Formula & Symmetry & System & Method & Remark & ρ_0 × λ (∥ c) [10⁻¹⁶ Ω m²] \\
\hline
Ca-Hf-Pt-Al compound CaHfPt2Al & I-4m2, #119 & - & GGA-PBEsol & - & 17.47 \\
potassium nickel selenide (KNi2Se2) & I4/mmm, #139 & at 4 GPa & GGA-PBEsol & - & 26.71 \\
Lu-Ag-Al compound Lu3Ag2Al & P-3m1, #164 & - & r²SCAN & - & 17.37 \\
PdNiSn4 & P4/mmm & - & r²SCAN & - & 12.37 \\
copper gold indium antimonide (CuAu2InSb2) & P-4m2, #115 & on the lattice of AgAu2InSb2 & r²SCAN & - & 19.55 \\
lutetium palladium germanide (LuPd2Ge2) & I4/mmm, #139 & - & GGA-PBEsol & - & 7.453 \\
Zr-Ta-Hf compound ZrTa2Hf3 & P4/mmm, #123 & - & r²SCAN & - & 16.08 \\
Y-Pd-Al-Ga compound YPd2AlGa2 & P-3m1, #164 & on the lattice of YPd2ZnGa2 & GGA-PBEsol & - & 13.09 \\
ZrPdAl & P63/mmc & on the lattice of ZrNiAl & GGA-PBEsol & - & 9.083 \\
Lu-Pt-Al compound LuPt2Al3 & P6/mmm, #191 & - & r²SCAN & - & 14.07 \\
Ti-Nb-Ni-Zn compound TiNbNi2Zn2 & P-3m1, #164 & - & r²SCAN+rVV10 & - & 8.470 \\
Ag-Cu-Al compound AgCu2Al3 & P-3m1, #164 & - & r²SCAN & - & 9.944 \\
K-In compound KIn4 & I4/mmm, #139 & - & GGA-PBEsol & - & 51.80 \\
NiRh2Ga3 & P4/mmm & on the lattice of IrRh2Ga3 & r²SCAN & - & 11.07 \\
HfCuGe & P-6m2 & - & GGA-PBEsol & doubtful: it relaxed to a cell whose proportions differ from the given one's by over 8% & 11.58 \\
Ti2PtN & R-3m & - & BEEF-vdW & - & 41.38 \\